Computed values

We ran r2SCAN on r2SCAN+rVV10 geometries on a Si atom (in C3H9OSi; bonded to O and 2 C, and to O of the surface) of the adsorbed product of the step O-H* + SiMe3(OMe) → O-SiMe2(OMe)* + CH4 on amorphous SiO2 surface at a coverage of 4.1 OH per nm² (adsorbed at an areal density of 0.69/nm²) (remark: one small patch, and a learned potential made the glass; the surface is metastable, as it has a lower form; the product may have lower forms) and found that its ground-state QTAIM charge of Si is 3.00 e, its final-state partial charge on Si from Bader analysis, including the charge of the core hole is 2.60 e and its adsorbate Bader electron gain in the core-hole state (overstates charge transfer) is 0.21. We ran r2SCAN on r2SCAN+rVV10 geometries on a Si atom (bonded to 2 H and 2 I) of intact adsorbed SiH2I2 on p(2×2) asymmetric-dimer reconstruction of clean Si(100) (adsorbed at an areal density of 0.85/nm²) (remark: at best metastable, as a reacted form is lower; less sure, as electrons probably drifted into a level that the hole pulls down) and found that its final-state partial charge on Si from Bader analysis, including the charge of the core hole is 0.96 e and its adsorbate Bader electron gain in the core-hole state (overstates charge transfer) is 0.39.